Calculated properties

Task: estimate the LAK on r2SCAN geometries result for an In atom (with a share of the trapped electrons; neighbours O at 2.13, 2.15, 2.24, 2.31 and 2.52 Å; nearest metal In at 2.87 Å; 5.05 Å from the defect) at interstitial H (charge -1; as a hydroxyl; nearest metals Ga at 2.4 Å, Ga at 2.4 Å, Zn at 2.6 Å, Zn at 3.1 Å and Zn at 3.1 Å) in glassy InGaZnO4 (remark: such values missed their lab check, which had only other elements; a learned potential made the glass; metals trap two of the electrons, and in HSE06 such forms are almost never as stable as charge +1; includes a lasting rearrangement of the glass).
Answer: ¹¹⁵In C_Q -266 MHz and quadrupolar asymmetry parameter ηQ 0.26